r2SCAN meta-GGA gives VW14Mo in Cmmm a calculated fundamental gap including spin–orbit effects of 0.00 eV.
HSE06 hybrid DFT gives Ni2SbTe2 in P63/mmc a calculated fundamental gap including spin–orbit effects of 0.00 eV.
r2SCAN meta-GGA gives Y5Sn2Si2 in Cmce a calculated fundamental gap including spin–orbit effects of 0.00 eV.
r2SCAN meta-GGA predicts that V2IrN in R-3m has a calculated fundamental gap including spin–orbit effects of 0.00 eV.
r²SCAN+rVV10 predicts that AuSbTe4 in C2/m has a calculated fundamental gap including spin–orbit effects of 0.00 eV.
r2SCAN meta-GGA predicts that La2Pd2SnP in P-6m2 has a calculated fundamental gap including spin–orbit effects of 0.00 eV.
r2SCAN meta-GGA predicts that Ag2Au4Ga3 in Cmce has a calculated fundamental gap including spin–orbit effects of 0.00 eV.
r2SCAN meta-GGA gives SrRhPtSi2 in I-4m2 a calculated fundamental gap including spin–orbit effects of 0.00 eV.